Calculated properties

When orthorhombic Al$_4$NP$_2$Sb (Amm2) is calculated with GGA-PBEsol, the formation energy is -0.35 eV/atom.
We ran mBEEF on trigonal Sn$_6$CO$_2$ (P$\bar{3}$1m) and found that its formation energy is 0.24 eV/atom.
We ran GGA-PBEsol on VRhCoPd (Pmmm) (remark: doubtful) and found that its formation energy is -0.22 eV/atom.
When La2Cr2C3 (C2/m) is calculated with GGA-PBEsol, the formation energy is -0.24 eV/atom.
When tetragonal Ru$_3$Ir$_4$ (I4/mmm) is calculated with MACE-MPA-0 (machine-learned potential), the formation energy is -0.01 eV/atom.
We ran WC on In3O (P6322) (remark: doubtful: it includes the strain energy of another functional's geometry) and found that its formation energy is -0.43 eV/atom.
When Ag4SiGeS6 (P1) is calculated with MS2 (remark: doubtful: it includes the strain energy of another functional's geometry), the formation energy is -0.25 eV/atom.
We ran HSE on Ba2AlP2 (Cmc21) (remark: doubtful: it includes the strain energy of another functional's geometry) and found that its formation energy is -0.97 eV/atom.
When Hg2Zn5S4Se3 (R3m) is calculated with GGA-PBEsol, the formation energy is -0.54 eV/atom.
We ran HSE on orthorhombic Cd$_3$HgSeS$_3$ (Imm2) and found that its formation energy is -0.61 eV/atom.
We ran r²SCAN on monoclinic Cu$_2$CdSiS$_2$Se$_2$ (C2) and found that its formation energy is -0.56 eV/atom.
When ScBN2 (P-6m2) is calculated with MACE-MPA-0 (machine-learned potential) (remark: doubtful: it includes the strain energy of another functional's geometry), the formation energy is 0.00 eV/atom.